Computed values

| crystal | space group | case | method | remark | result |
|---|---|---|---|---|---|
| Yb2MnS4 | I41/amd | - | PBEsol | - | cell length a 7.623 Å; unit-cell parameter c 10.79 Å |
| alpha-TiCr₂ | - | chromium-site calcium (Ca(Cr)), 1 out of 16 | r2SCAN | - | cell length a 6.918 Å; average distance from the impurity site to the 6 nearest atoms 2.622 Å; relative change in volume per atom 4.195 % |
| GaAlAs₂ | P3m1 | - | r2SCAN | - | cell length a 4.000 Å; unit-cell parameter c 19.76 Å |
| Ti₇CuAl₆ | P2/m | - | r2SCAN | - | cell length a 6.869 Å; unit cell dimension b 2.819 Å; unit-cell parameter c 11.58 Å |
| MgO2 | Pa-3 | In substituting for Mg, 12.5% In | r2SCAN | - | cell length a 4.903 Å; average distance from the impurity site to the 6 nearest atoms 2.173 Å; relative change in volume per atom 4.352 % |
| ZrCu₂Si₂ | I4/mmm | - | r2SCAN | - | cell length a 3.747 Å; unit-cell parameter c 10.15 Å; calculated density 6.397 g/cc; mean nearest-neighbor separation 2.424 Å; shortest interatomic contact 2.282 Å |
| Mn₂CoZn | P4mm | cobalt-site copper (Cu(Co)), 1 out of 8 | PBEsol | doubtful | cell length a 2.825 Å; unit-cell parameter c 5.705 Å; average distance from the impurity site to the 14 nearest atoms 2.625 Å; relative change in volume per atom 0.031 % |
| Sr2CoPdN | P4/mmm | Hf substituting for Sr, 1 in 12 | r2SCAN | - | cell length a 5.287 Å; unit-cell parameter c 3.502 Å; average distance from the impurity site to the 2 nearest atoms 2.328 Å; relative change in volume per atom -2.900 % |
| Cu₂CdGeTe₄ | I-42m | cadmium-site platinum (Pt(Cd)), 1 out of 4 | r2SCAN | - | cell length a 6.124 Å; unit-cell parameter c 12.01 Å; average distance from the impurity site to the 4 nearest atoms 2.614 Å; relative change in volume per atom -1.801 % |
| LiHg₂TlS₄ | I-42m | mercury-site gold (Au(Hg)), 1 out of 8 | r2SCAN | - | cell length a 5.787 Å; unit-cell parameter c 11.77 Å; average distance from the impurity site to the 4 nearest atoms 2.466 Å; relative change in volume per atom -1.042 % |
| AgCu₂SbSe₄ | I-42m | antimony-site bismuth (Bi(Sb)), 1 out of 4 | r2SCAN | - | cell length a 5.842 Å; unit-cell parameter c 11.42 Å; average distance from the impurity site to the 4 nearest atoms 2.713 Å; relative change in volume per atom 0.861 % |
| Si₅C₃ | I-42m | silicon-site antimony (Sb(Si)) (4-fold site), 2.5% Sb doping | r2SCAN | - | cell length a 4.666 Å; unit-cell parameter c 9.214 Å; average distance from the impurity site to the 4 nearest atoms 2.395 Å; relative change in volume per atom 0.832 % |